Simulation summary

compound & theory & remark & log10 of the rate constant of the forward reaction in s⁻¹ at 200 °C & log10 of the rate constant of the forward reaction in s⁻¹ at 300 °C & log10 of the rate constant of the forward reaction in s⁻¹ at 400 °C & log10 of the backward rate constant in site⁻¹ s⁻¹ at 300 °C and unit coverages \\
\hline
CHCCH(O)CHCCH(ads) → CHCCHCH(O)CC(ads) + H(ads) on the Rh(100) surface & harmonic transition-state theory on rev-vdW-DF2 & this method missed its lab check on barriers & 4.9 & 6.4 & 7.4 & 7.0 \\